Calculated properties

At the HSE03 level, Ge<sub>3</sub>SnSi<sub>2</sub>N<sub>8</sub> (space group R-3m) (remark: doubtful: it includes the strain energy of another functional's geometry) shows an energy of mixing from Ge3Si3N8 and Ge3Sn3N8 in the R-3m structure of 83.01 meV/atom.